crystal & symmetry & functional & average volume per atom [A^3/atom] \\
\hline
Ti2PtNiSi2 & P21/m & MACE-MPA-0 (machine-learned potential) & 14.2 \\